Calculated properties

According to r²SCAN-L, the point defect V_Se× in a sheet of CaMgP2Se6 (30-atom supercell) (remark: doubtful) has an electron affinity (EA) of 3.96 eV. At the DFT (PBEsol) level, Zr2Ru3PdSi3(110) [Amm2, orthorhombic] (3.5 Å thick) shows a specific surface energy of 2.42 J/m2. According to SevenNet-l3i5 (machine-learned potential), the point defect Ir_Nb in Nb3Au [Pm-3n, cubic] (1 of 24 replaced) has an energy of substitution of -0.59 eV. According to hybrid DFT (HSE06), the point defect Sn_Bi in Mg2YBiO6 [R3, rhombohedral] (1 of 4 replaced) has a theoretical width of the largest electronic gap close to E_F of 2.733 eV, a theoretical HOMO-LUMO energy gap ΔE_HL of 0.335 eV, a total spin moment m_s of the cell of 1 μB and a maximum local spin moment of 0.259 μB. At the mBEEF level, the point defect H_i× in Zr5Ag [P4/mmm, tetragonal] (supercell size: 24 atoms, chemical potential limit: Ag-rich) (remark: doubtful: it includes the strain energy of another functional's geometry) shows a formation energy of -0.62 eV. At the TASK level, a (100) film of CaAl2Se4 (approximately 7 Å thick, indexed in the ordered unit cell, with Te on the outermost Se sites) shows an E_vac − E_VBM of 6.28 eV. At the hybrid DFT (HSE06) level, NiGeO3(11-20) [R-3, rhombohedral] (7.4 Å thick) shows an E_vac − E_VBM of 8.01 eV. At the DFT (PBEsol) level, the (100) surface of TaV5C4 [C2/m] (6.1 Å film) shows a specific surface energy of 2.59 J/m2.